Calculated properties

Crystal, Symmetry, System, Method, Result
orthorhombic PbSi3C2Ge2, Cmm2, -, PET-MAD-S 1.6 (machine-learned potential), G_VRH 48.80 GPa; isotropic Young's modulus in the Voigt–Reuss–Hill (VRH) scheme 124.7 GPa; ν (Hill average) 0.277; longitudinal sound velocity vl (polycrystalline) 5.306 km/s; shear sound speed (polycrystalline) 2.946 km/s; Debye temperature derived from elastic moduli 379.9 K
tetragonal SrTiO3, I4/mcm, on the lattice of SrZrO3, DFT (PBE), avg. NN distance rNN 2.233 Å; mean bond length between the Ti site and its 6 nearest neighbours 2.069 Å